First-principles data

At the DFT-PBEsol level, the (11-20) CdSnS2 surface in P63mc, No. 186 (6.0 Å film) shows a surface energy per unit area of 0.27 J m⁻².
At the DFT-PBEsol level, Ge4Si in C2/m, No. 12 shows a calculated largest spacing between adjacent energy levels near the Fermi level of 0.306 eV and a calculated HOMO-LUMO energy gap ΔEHL of 0.306 eV. In experiments on Ge0.8Si0.2 (alloy, Fd-3m), the band gap is 0.86 eV (single crystal).
According to rev-vdW-DF2, the (110) MgScZr2 surface in P4mm, No. 99 (4.5 Å film) has a density of states within about 0.2 eV of the Fermi energy of 1.379 states/eV per atom.
According to optPBE-vdW, the (001) Zr3Al2O surface in P4132, No. 213 (3.7 Å film) (remark: doubtful: it includes the strain energy of another functional's geometry) has a surface energy per unit area of 1.94 J m⁻².
At the TASK level, the (010) Mg2Cd2STe3 surface in Cm, No. 8 (8.9 Å film) shows an EA of 2.61 eV.
According to DFT-PBEsol, LaRhGa in P63/mmc, No. 194 has a density of states within about 0.2 eV of the Fermi energy of 0.677 states/eV per atom, an elastic stiffness c11 of 123.4 GPa, an elastic stiffness c12 of 145.4 GPa, an elastic stiffness c13 of 70.57 GPa, an elastic stiffness c33 of 84.50 GPa and an elastic stiffness c44 of 22.00 GPa.
According to optPBE-vdW, MoCo3 in Pmmn, No. 59 has a density of states within about 0.2 eV of the Fermi energy of 0.912 states/eV per atom, a spin polarization around the Fermi energy of -8.18 % and a highest spin moment of any atom of 0.750 μB.
According to DFT-HSE06, the (010) VAu surface in P21/m, No. 11 (5.5 Å film) has a density of states within about 0.2 eV of the Fermi energy of 0.542 states/eV per atom.